First-principles data

[r2SCAN+D3(BJ)] CuLi4NBrCl (space group Imm2, orthorhombic) (remark: doubtful: it includes the strain energy of another functional's geometry): formation energy from the elements = -1.1 eV/atom
[MACE-MPA-0 (machine-learned potential)] ThLi2K2O4 (space group C2/m, monoclinic): formation energy from the elements = -2.4 eV/atom
[DFT (r2SCAN)] AgNaC2 (space group P4/mmm, tetragonal): formation energy from the elements = 0.3 eV/atom
[PET-OMat-S (machine-learned potential)] Al4Rh2Pt (space group Cmmm, orthorhombic): formation energy from the elements = -1.0 eV/atom
[AM05] strontium indium oxide (space group P2_1/m, monoclinic): formation energy from the elements = -2.1 eV/atom
[OFR2] TaNb3AsN3 (space group Pmm2): formation energy from the elements = -1.0 eV/atom
[hybrid DFT (HSE06)] NaIBr6 (space group R-3, rhombohedral): formation energy from the elements = -0.4 eV/atom
[SevenNet-0 (machine-learned potential)] InSnSb (space group P3m1): formation energy from the elements = 0.0 eV/atom
[DFT (r2SCAN)] GeSi4C5 (space group Cm, monoclinic) (remark: doubtful: it includes the strain energy of another functional's geometry): formation energy from the elements = 0.6 eV/atom
[SevenNet-l3i5 (machine-learned potential)] AuLiSrGeS2Se2 (space group P1, triclinic): formation energy from the elements = -0.9 eV/atom
[DFT (r2SCAN)] Sc3Rb3Te4Se2 (space group C2/m, monoclinic): formation energy from the elements = -1.6 eV/atom
[DFT-LDA] Ta2Ca3O8 (space group R-3m, rhombohedral) (remark: doubtful: it includes the strain energy of another functional's geometry): formation energy from the elements = -3.2 eV/atom
[hybrid DFT (HSE06)] ilmenite-type sodium niobium oxide (space group R-3, rhombohedral): formation energy from the elements = -2.6 eV/atom [experiment: NaNbO3 (orthorhombic, Pbcm): formation enthalpy = -1287 kJ/mol (298 K)]
[DFT (PBEsol)] Rh2AgZn3 (space group Cmmm): formation energy from the elements = -0.3 eV/atom
[PET-OMat-S (machine-learned potential)] Zn2Ag2Sr3P4 (space group P-3m1, trigonal): formation energy from the elements = -0.7 eV/atom
[DFT (PBEsol)] lithium gallium sulfide (space group I-42d, tetragonal): formation energy from the elements = -1.0 eV/atom
[DFT-LDA] Ti4C2GeCd (space group P-6m2, hexagonal) (remark: doubtful: it includes the strain energy of another functional's geometry): formation energy from the elements = -0.8 eV/atom
[OFR2] Ti4Si3GeSe4 (space group I-42m): formation energy from the elements = -0.9 eV/atom
[r2SCAN+rVV10] SnCdSSe (space group P-6m2, hexagonal): formation energy from the elements = -0.5 eV/atom
[hybrid DFT (HSE06)] LaMg2S3 (space group P-3m1, trigonal): formation energy from the elements = -1.7 eV/atom
[PET-MAD-S 1.6 (machine-learned potential)] CaPd2AsP3 (space group Imm2): formation energy from the elements = -0.5 eV/atom
[DFT-LDA] AlRh4Ti5 (space group P4/mmm, tetragonal) (remark: doubtful: it includes the strain energy of another functional's geometry): formation energy from the elements = -0.6 eV/atom
[DFT (PBEsol)] Y2SiS (space group P4/mmm): formation energy from the elements = -1.5 eV/atom
[r2SCAN+SOC] Ga2Ti6C (space group P-62m, hexagonal): formation energy from the elements = -0.5 eV/atom
[DFT (r2SCAN)] AuNiRu4 (space group P4/mmm, tetragonal): formation energy from the elements = 0.2 eV/atom
[hybrid DFT (HSE06)] Sn5Mg (space group P-62m, hexagonal) (remark: doubtful: it includes the strain energy of another functional's geometry): formation energy from the elements = 0.1 eV/atom
[vdW-DF-cx] ScPtGa (space group P-62m) (remark: doubtful: it includes the strain energy of another functional's geometry): formation energy from the elements = -1.1 eV/atom
[mBEEF] Mg3Hg2S4Se (space group R3m, rhombohedral) (remark: doubtful: it includes the strain energy of another functional's geometry): formation energy from the elements = -1.0 eV/atom
[PET-OMAD-S (machine-learned potential)] Al5N4As (space group I-4m2, tetragonal): formation energy from the elements = -1.1 eV/atom
[hybrid DFT (HSE06)] Sn3Bi2Se6 (space group P-31m): formation energy from the elements = -0.3 eV/atom
[PET-MAD-S 1.6 (machine-learned potential)] Mo9VTi2 (space group Immm, orthorhombic): formation energy from the elements = -0.1 eV/atom
[r2SCAN+rVV10] InGa3Al2P6 (space group C222) (remark: doubtful: it includes the strain energy of another functional's geometry): formation energy from the elements = -0.5 eV/atom